Computed values

According to one-shot HSE06 on r2SCAN+rVV10 orbitals and geometries, an unsupported 6-cation-layer HfO₂ (010) slab cleaved from the monoclinic P21/c phase (3 H₂O(ads) per side per cell, cell area 26 Å²) (remark: this method missed its lab check; some molecules are loosely bound and turn easily; sensitive to the arrangement of H; the k-mesh can miss a band edge) has an E_vac − E_VBM(bulk) averaged over both surfaces of 6.45 eV. At the r2SCAN ΔSCF on HSE06 geometries level, an N atom (bonded to 2 Si at 1.62 to 1.63 Å with an angle of 127°; 0.0 Å from the defect's centre; 5.1 Å into the amorphous Si3N4 from the interface) at an N dangling bond (backed by two Si) (charge -1; 5.1 Å into the amorphous Si3N4 from the interface) in a stack of SiO₂/Si₃N₄ interface model 2 (remark: atoms' shifts narrowly missed their lab check; one small model of the interface) shows a ΔBE(N 1s) vs. the interior mean of defect-free amorphous Si₃N₄ of -2.81 eV. According to DFT-HSE06, interstitial H next to interstitial H in alpha-Al2O3 (R-3c) (in its lowest form at each charge) (remark: not checked against measurements) has a relaxation volume for q = +2, EF at the VBM of 8.2 Å^3, a V_rel (q = +2, EF = CBM) of 24.7 Å^3, a slope of defect formation energy vs. (001) biaxial tensile strain, charge state +2, Fermi level at VBM of 33 meV/%, a dE_f/dε for uniaxial stress ∥ [100] (ε > 0 in tension, q = +2, EF = E_VBM, min. over orientations) of -6 meV/% and a maximum strain derivative of the defect formation energy over orientations, uniaxial tension along [100], charge state +2, Fermi level at the VBM of 21 meV/%. According to HSE06 on r2SCAN geometries, a Zn atom (bonded to 4 O; 2.36 Å from the defect) at interstitial H (charge +1; as a hydroxyl; nearest metals Zn at 2.4 Å, Zn at 2.5 Å, Zn at 2.6 Å, Ga at 2.6 Å and In at 2.6 Å) in amorphous InGaZnO4 (cooled at 270 K/ps) (remark: such values missed their lab check; a learned potential made the glass) has a ⁶⁷Zn quadrupole coupling constant (C_Q) of -29.1 MHz. According to r2SCAN+rVV10, the reaction H(g) → H(surface) on initially unpassivated iridium (111) surface with hydrogen adsorbed to an areal density of 3.9 atoms/nm² (0.76 nm² surface cell) (remark: this method missed its lab check) has an average ΔE of reaction over the coverage range from zero to the present coverage of -2.96 eV. According to DFT-r2SCAN, hexagonal ruthenium metal (Ru) (P6₃/mmc, #194) ([0001] compression with full transverse and shear relaxation) has a Ru–Ru bond length (most elongated bond, 0% compressive strain) of 2.704 Å, a Ru–Ru bond length (most elongated bond, 0.8% compressive strain) of 2.710 Å, a Ru–Ru bond length (most elongated bond, 2% compressive strain) of 2.718 Å, a Ru–Ru bond length (most elongated bond, 4% compressive strain) of 2.734 Å, a Ru–Ru bond length (most elongated bond, 6% compressive strain) of 2.753 Å and a Ru–Ru bond length (most elongated bond, 8% compressive strain) of 2.778 Å. According to DFT-r2SCAN, Ta-site W in amorphous Ru₅₀Ta₅₀ (unweighted average over sites) (remark: not checked against measurements; a learned potential made the glass; only 2 sites gave a value; sites were chosen for an easy hop of the host's atom) has an Em (hop into adjacent Ta vacancy) of 1.34 eV. According to ωB97M-V//r2SCAN+rVV10 with a CCSD(T) cluster correction, the reaction O-H* + SiMe3(NC4H8) → O-SiMe2(NC4H8)* + CH4 (first ligand exchange) on α-cristobalite SiO₂(101) with single silanols (one OH per surface Si) at 4.9 per nm² (1.63 nm² surface cell) (remark: r2SCAN+rVV10 missed its lab check on barriers) has an activation barrier relative to the adsorbed state of 2.03 eV, a saddle-point energy relative to the separated reactants of 1.01 eV and an Ea,rev (from adsorbed products) of 3.10 eV. According to a mean-field microkinetic model on r2SCAN+rVV10//rev-vdW-DF2 (worse than guessing on published processes), thermal ALD of Mo on Mo(110) from MoO2(acac)2, then O2, then NH3 (doses: 10 Pa for 2 s then 100 Pa for 10 s then 100 Pa for 10 s, with 5 s purges, acac: acetylacetonate) (remark: this model missed its lab check; the model has no sink for the precursor's carbon, so any that stays limits growth; saturation is unsure, as dense layers rebuild the surface; no growth of Mo, with solid MoO2 favoured; that may be false, as this functional puts deposition too far uphill) has a net Mo gain per ALD cycle at a substrate temperature of 100 °C of 0.00 atoms/nm², a net Mo gain per ALD cycle at a substrate temperature of 200 °C of 0.00 atoms/nm², a net Mo gain per ALD cycle at a substrate temperature of 300 °C of 0.00 atoms/nm² and a net Mo gain per ALD cycle at a substrate temperature of 400 °C of 0.00 atoms/nm². According to ωB97M-V//PBE0-D3(BJ), the gas-phase reaction Al(N(CH3)2)2(EtCp) → Al(cyclo[C(CHCH3)CHCHCHCH])(N(CH3)2) + HN(CH3)2 (remark: not checked against measurements) has a ΔHr(T = 298 K) of 238.0 kJ mol⁻¹. According to rev-vdW-DF2//r2SCAN+rVV10, the reaction HfCl4 → HfCl3* + Cl* at a full inhibitor layer of pyridine (bound by pyridine → C5H4N* + H*; 3.8 per nm²), less one molecule per cell, on bare (001) face of TiSi₂ in the C54 structure (Strukturbericht notation) (1.57 nm² supercell) (remark: not checked against measurements; the slab has a lower form) has a ΔE_rxn (separated reactants → adsorbed products) of -0.35 eV. At the DFT-r2SCAN level, V_Ga-B_Ga in gallium(III) arsenide (GaAs) (in the q = -3 charge state) shows a Bader charge of one As atom 1.0 Å from the defect center of -0.39 e, a mean Bader charge on 3 As atoms at 2.9 Å from the defect centre of -0.53 e, a Bader charge of one As atom 3.0 Å from the defect center of -0.51 e, a mean Bader charge on 2 Ga atoms at 3.2 Å from the defect centre of 0.63 e, a mean Bader charge on 2 Ga atoms at 3.3 Å from the defect centre of 0.62 e and a mean Bader charge on 2 As atoms at 4.0 Å from the defect centre of -0.53 e. At the DFT-HSE06 level, a vacancy of Si next to interstitial O in diamond cubic Si (Fd-3m) (in its lowest form at each charge) shows a relaxation volume in charge state 0 of -15.8 Å^3, a lower bound over defect orientations of the formation energy change per unit tensile biaxial strain in the (001) plane, defect charge 0 of 9 meV/%, a largest (most positive or least negative) strain derivative of the formation energy among defect orientations, (001) biaxial tension, q = 0 of 346 meV/%, a minimum ∂E_form/∂ε over orientations, uniaxial tension along [110] with lateral relaxation, charge state 0 of 4 meV/% and a maximum ∂E_form/∂ε over orientations, uniaxial tension along [110] with lateral relaxation, charge state 0 of 171 meV/%. According to LC-ωPBE-D3(BJ)/SMD//B3LYP-D4, the aqueous cleavage of the Si-Si bond of Si(BH3⁻)(SiH3)(OH)-SiH3 (a cluster model of silicon with boron) by OH⁻ (extra explicit waters: 3, etchant: 1 M, mechanism: direct (no adduct), path: alternative to the lowest found) (remark: this method missed its lab check; continuum solvation is poor at so high a charge) has a Gibbs energy of activation at 25 °C taken as the largest increase from the reactants or any preceding minimum of 87.1 kJ mol⁻¹. According to r2SCAN+rVV10, polar orthorhombic (Pca21) Hf₀.₅Zr₀.₅O₂ ((011) film, biaxial strain ε = +3%, one quasi-random cation arrangement in a Hf₁₆Zr₁₆O₆₄ cell) has an average transverse effective charge Z*T of Hf of 5.24 e, an average transverse effective charge Z*T of Zr of 5.32 e and an average transverse effective charge Z*T of O of -2.64 e. According to PBEsol on r2SCAN geometries, Hf-site Mo in amorphous Hf₄₁Si₁₁N₄₈ (unweighted average over sites) (remark: not checked against measurements; a learned potential made the glass; the electronic state varies in some hops; sites were chosen for an easy hop of the host's atom) has an Em (hop into adjacent Hf vacancy) of 1.74 eV. At the LC-ωPBE-D3(BJ)/SMD//B3LYP-D4 level, the wet-etch reaction in which aqueous H₃O⁺ hydrolyzes the Si-O bond of SiF₃-OPO(OH)₂ (a molecular model of phosphosilicate glass) (3 additional explicit water molecules, 1 M etchant, associative mechanism) (remark: this method missed its lab check; in ωB97M-V/SMD it lies below a neighboring minimum, so is no barrier from that side; probably too high, as the hydronium must stay beside the bond) shows a Gibbs free energy of TS2 (2 H transfers) relative to the separated reactants at 25 °C of 6.5 kJ mol⁻¹. According to r2SCAN-D4//ωB97X-D3(BJ), gaseous Sc(NH2) (name: amidoscandium) has a relative electronic energy of the triplet (singlet = 0) of 0.12 eV. According to HISS, vanadium (V, which isn't a vacancy) on In's site in bixbyite In2O3 (Ia-3) (on the In site with 6 O neighbours at a mean 2.19 Å, net spin 0 μB at charge +2 and 1 μB at charge +1) (remark: this method missed its lab check) has a (+/2+) charge transition level above the VBM of 1.57 eV and a (+/2+) charge transition level below the CBM of 1.98 eV. At the vdW-DF2 level, SnMe(NMe2)3 adsorbed on bare Cu(111) (coverage 0.67 per nm², reacted: split into SnC5H15N2 (on Cu) and C2H6N (on Cu), 1 Sn-N bond opened) (remark: the same calculation in r2SCAN+rVV10 missed its lab check; other products may be lower) shows a ΔE_ads, reactive, from the gas phase (exothermic < 0) of -1.47 eV. According to r2SCAN+rVV10, SiH4 adsorbed on TiN(111), with a full layer of F in the places of the next N (coverage 1.08 per nm², intact) (remark: an idealized termination) has a Bader net charge on the adsorbed molecule or its fragments of 0.02 e and a work function change upon adsorption of 0.02 eV. According to r2SCAN+rVV10//rev-vdW-DF2, the reaction CH3CO* → CH3* + CO* on Rh(211) (remark: the same calculation in rev-vdW-DF2 missed its lab check; the slab's lower magnetic state isn't used) has an Ea from the adsorbed reactant of 0.79 eV. According to HSE06 on r2SCAN geometries, an O atom (bonded to 4 Zn at 1.92 to 2.09 Å) in non-crystalline In–Ga–Zn oxide with [In]:[Ga]:[Zn] = 1:1:2 (pristine, quenched model 2) (remark: such values missed their lab check; a learned potential made the glass) has a ¹⁷O quadrupole coupling constant (C_Q) of 2.48 MHz. At the DFT-r2SCAN level, the (115) symmetric tilt grain boundary with tilt axis [1-10] in C11b MoSi₂ shows a radius of the largest sphere that contains no nucleus of 2.04 Å. According to LAK on r2SCAN geometries, Si (Fd-3m) doped with 1.56 at.% substitutional Ga (7.7×10²⁰ cm⁻³) (non-SOC calculation, ordered array of neutral impurities, host at its undoped r2SCAN lattice constants) (remark: not checked against measurements) has a relative band velocity at EF (doped/undoped, with the dopant-array band-folding correction) of 0.99, a spectral weight of the unfolded band at the Fermi surface of 86 %, a relative Ga weight in the band's Fermi-surface states of 7.3 % and a fraction of the band on the replaced host atom prior to doping, at the Fermi surface of 1.6 %. According to ωB97M-V//r2SCAN+rVV10, the reaction SiHCl3(g) → SiHCl2* + Cl* (dissociative adsorption; SiHCl2 goes to the Ge atom and Cl to the Si atom) at the two atoms of one dimer (bare Si and bare Ge) on H-terminated Si₀.₇₅Ge₀.₂₅(001)-(2×1) apart from the reaction site, pseudomorphically strained to Si (−1.0%) (2.36 nm² surface cell) (remark: r2SCAN+rVV10 missed its lab check on barriers; one random arrangement of the alloy) has an activation barrier relative to the adsorbed state of 0.29 eV, a saddle-point energy relative to the separated reactants of -0.22 eV, a reverse barrier of 2.10 eV and an energetic span of the reaction path (largest rise from any state to a later one) of 0.29 eV. At the unimolecular rate theory on ωB97M-V//PBE0-D3(BJ) level, gaseous Ru(acac)3 (10 Pa in 100 Pa of N2, acac: acetylacetonate) (remark: this method missed its lab check on main-group rates) shows a log10 of the upper-bound overall first-order rate of one-step unimolecular decomposition in s⁻¹ at 100 °C of -19.2, a log10 of the upper-bound overall first-order rate of one-step unimolecular decomposition in s⁻¹ at 200 °C of -11.2, a log10 of the upper-bound overall first-order rate of one-step unimolecular decomposition in s⁻¹ at 300 °C of -6.0, a log10 of the upper-bound overall first-order rate of one-step unimolecular decomposition in s⁻¹ at 400 °C of -2.2 and a T(k_tot,upper = 0.01 s⁻¹) for one-step unimolecular decomposition of 405 °C. At the r2SCAN+rVV10 + SOC level, a single Hf atom adsorbed on a suspended 2H-WS₂ monolayer (remark: such values missed their lab check) shows a (+/2+) charge transition level above the VBM of -0.56 eV, a (+/2+) charge transition level below the CBM of 2.27 eV and a vacuum-aligned ε(+2/+1) of -6.28 eV. According to DFT-HSE06, Oᵢ in beta-trisilicon tetranitride (Δμi = 0 for all elements, relative to the elemental phases) (remark: a lower state may be missing; not checked against measurements) has a formation energy (EF = Eg/2) of 1.09 eV, an equilibrium charge state for a mid-gap Fermi level of -2 e, an energy of formation for net charge +2 with the electron chemical potential at the VBM of 1.72 eV, an energy of formation for net charge +1 with the electron chemical potential at the VBM of 1.73 eV, an energy of formation for net charge 0 with the electron chemical potential at the VBM of 1.80 eV and an energy of formation for net charge -2 with the electron chemical potential at the VBM of 6.86 eV. According to transition-state theory on optB88-vdW//r2SCAN+rVV10, the reaction HfCp(NMe2)3 → Hf(C5H5)(NMe2)2* + NMe2* (HfCp(NMe2)3 = (cyclopentadienyl)tris(dimethylamido)hafnium) at a full inhibitor layer of pyrrole (bound by pyrrole → C4H4N* + ½ H2; 4.7 per nm²) on pristine W(110) (at a gas pressure of 10 Pa, in a 1.48 nm² simulation cell) (remark: not checked against measurements; a structure isn't fully relaxed; from a constrained structure, not a true saddle; the final products' energy is unknown; with estimated vibrations) has a log₁₀ of the net reaction rate per surface site (s⁻¹) at 150 °C, side reactions ignored of -54.6, a log₁₀ of the net reaction rate per surface site (s⁻¹) at 250 °C, side reactions ignored of -45.5 and a log₁₀ of the net reaction rate per surface site (s⁻¹) at 350 °C, side reactions ignored of -39.3. At the PW6B95-D3(BJ)//ωB97X-D3(BJ) level, the reactant complex of the gas-phase oxygen transfer Ir(C2H4)Cp + N2O → IrO(C2H4)Cp + N2 (singlet spin state) (remark: not checked against measurements) shows an enthalpy relative to the separated reactants at 298 K of -83.2 kJ mol⁻¹. At the harmonic transition-state theory on r2SCAN+rVV10//rev-vdW-DF2 level, the surface reaction Mo(NH)(CO)(ads) → Mo(NH)(ads) + CO(ads) on Mo/N-terminated β-Mo₂N(001) (remark: the same calculation in rev-vdW-DF2 missed its lab check on barriers; an earlier saddle may be higher) shows a 200 °C forward rate constant, log10(k/s⁻¹) of 5.0, a 300 °C forward rate constant, log10(k/s⁻¹) of 6.4 and a 400 °C forward rate constant, log10(k/s⁻¹) of 7.4.